formula, symmetry, experimental value, method, result
L10 titanium aluminide, -, "TiAl (γ, P4/mmm): Poisson's ratio = 0.238", PET-OMAD-S (machine-learned potential), elastic constant C44 109.6 GPa; Poisson's ratio (Hill average) 0.255; longitudinal speed of sound in a polycrystal 6.952 km/s; transverse speed of sound in a polycrystal 3.987 km/s; elastic Debye temperature 525.7 K
Zr4CdC2As, "P-6m2, hexagonal", -, vdW-DF3-opt2, density of states within about 0.2 eV of the Fermi level 0.626 states/eV per atom